Computed values

With r2SCAN, we obtain for ZnTiN2 (Pna21, #33) a bulk modulus of 171 GPa. With r2SCAN, we obtain for Zr8C2N3 (C2/m) a computed band gap of 0.00 eV. Calculations on anti-K2NiF4-type Sr4Sb2O with r2SCANh, of the electrons alone, at long wavelengths yield a birefringence of 0.078 and a refractive index of 2.609. Calculations on NaSc3S4 (R-3m, #166) with isotropic Eliashberg theory in r2SCAN yield a superconducting temperature by isotropic Eliashberg theory in r2SCAN of 3.0 K. With r2SCAN+rVV10, we obtain for (NO)(PF6) (R3, #146) a formation energy of -2.12 eV per atom. With r2SCAN, we obtain for a MgZn3O4(10-10) slab (P63mc, #186) a surface energy of 1.14 J/m². Calculations on rhombohedral NiF3 (R-3c, #167) with r2SCAN yield a width of the clear window above the lowest plasmon of 0.00 eV, a width of the hyperbolic range of photon energy of 0.00 eV, a chroma C* of 18, a lightness L* of 38, a redness a* of 13 and a yellowness b* of -13. With the bands' velocities (r2SCAN, with PBEsol's spin-orbit correction), we obtain for LuNiSi3 (Cmmm, #65) (spin-orbit: if heavy) a plasma energy in r2SCAN, with any correction for spin-orbit coupling of 4.39 eV.